Compound & System & Functional & Remark & Result \\
\hline
a-Al$_{2}$O$_{3}$ slab with 7.2 surface OH per nm² & reaction O-H* + MoO2Cl2 → O-MoO2Cl* + HCl at a full inhibitor layer of 1,2-ethanedithiol (bound by ethanedithiol + OH* → C2H5S2* + H2O; 2.7 per nm²), 1.11 nm² cell & ωB97M-V//r²SCAN+rVV10 & not checked against measurements; one patch of a glass that a learned potential made; the slab has a lower form & transition-state energy relative to the separated reactants 0.77 eV; E$_{TS}$ − E$_{IS}$, with the adsorbed state as initial state (IS) 1.88 eV; final-state energy with products adsorbed, relative to reactants at infinite separation 0.42 eV; net reaction energy with reactants and products at infinite separation 0.41 eV \\
Cu$_{2}$O(100) with 5.6×10¹⁴ cm⁻² bridging OH (copper native oxide model) & reaction O-H* + HfCp(OMe)3 → O-Hf(C5H5)(OMe)2* + MeOH (HfCp(OMe)3 = (cyclopentadienyl)trimethoxohafnium), 1.43 nm² cell & rev-vdW-DF2//r²SCAN+rVV10 & not checked against measurements & final-state energy with products adsorbed, relative to reactants at infinite separation -1.26 eV; net reaction energy with reactants and products at infinite separation -0.77 eV; desorption energy of the gaseous by-product 0.49 eV \\
gaseous GeCl2⁻ & doublet, anion of: germanium dichloride & ωB97X-D3(BJ) & - & zero-point vibrational energy 0.046 eV \\
aqueous cleavage of the Si-O bond of Si(OSiH3)2F-OSiH3 (a cluster model of SiO2) by water (helped by NH4⁺) & 3 further explicit waters, etchant at 1 mol/L, associative path & PBE0-D3(BJ)/SMD//B3LYP-D4 & this method missed its lab check & overall free-energy barrier ΔG‡ (25 °C, largest climb from the reactants or any earlier minimum) 66.5 kJ/mol; log10 of the pseudo-first-order Eyring rate constant per bond in s⁻¹ at 25 °C and 1 mol/L etchant 1.1 \\
Mo(CO)₆ precursor or reactant on an unpassivated monoclinic ZrO₂(-111) surface & undissociated, 0.75 molecules/nm² & r²SCAN+rVV10 & not checked against measurements & energy of adsorption, negative when adsorption is favorable -1.41 eV \\
β-Si$_{3}$N$_{4}$(0001) slab capped with 6.0 NH$_{2}$/nm² and 6.0 NH/nm² & etch step (*N)2GeF2 + HF(g) + H2O(g) → (*N)GeF3···*NH + H2O(g) (HF adding across the Ge-N back bond, with H2O as the proton's relay; once the site has reacted with 1 HF; Ge in place of the reacting Si atom; the site also has a dative bond to *NH2), 1.50 nm² cell & rev-vdW-DF2//r²SCAN+rVV10 & not checked against measurements; a lower adsorbed state, with the proton already passed, may exist & simultaneous adsorption energy of both reactant molecules (below zero when bound) -1.23 eV \\
monoclinic (P21/c) HfO2 with Gd on 12.5% of the cation sites and Nb on 12.5% of the cation sites & stress-free, one quasi-random Hf24Gd4Nb4O64 cell & r²SCAN+rVV10 & - & density 9.413 g/cc; effective frequency of the polar lattice vibrations 329 cm-1 \\
w-aluminium nitride & pair made of O on the N site and Zr on the Al site, charge 0, Cs symmetry & r²SCAN & the ground state's spin is unsure & mean separation of the defect's oxygen atom from 2 neighbouring aluminum atoms 1.816 angstrom; total spin moment m$_{spin}$ 2 Bohr magnetons \\
Ta in place of one Si atom 0.6 Å below the Co/Si-terminated CoSi(100) surface & - & r²SCAN+rVV10 on rescaled rev-vdW-DF2 geometries & the same calculation in rev-vdW-DF2 missed its lab check on pure metals; the slab may have a lower magnetic state & segregation energy ΔE$_{seg}$ referenced to a like site 4.4 Å beneath the surface (negative values favour this site) -0.55 eV \\
gas-phase reaction Zr(vinyl)(OMe)3 → Zr(OMe)3 + vinyl & - & CCSD(T)//PBE0-D3(BJ) & not checked against measurements & bond dissociation enthalpy, ΔH_298 332.0 kJ/mol \\
clean tungsten (110) surface & reaction MoO2(acac)2 → C10H13MoO6* + H* (by C-H scission; MoO2(acac)2 = bis(acetylacetonato)dioxomolybdenum), 1.48 nm² cell & r²SCAN+rVV10 & other bonds change too & transition-state Bader charge of the reacting C atom -0.15 e; transition-state Bader charge of the reacting H atom -0.12 e \\
a vacancy of Ga at the 180° domain wall on (10-10) in wurtzite GaN & the zigzag inversion boundary IDB*, charge -3, one defect per 99 Å² of wall & LDA on r²SCAN+rVV10 geometries & not checked against measurements; uncorrected for its images' field, which can attract the wall & defect–domain-wall binding energy (positive = attractive) 0.640 eV; abs(E$_{domain}$ 1 − E$_{domain}$ 2) of the defect 0.000 eV \\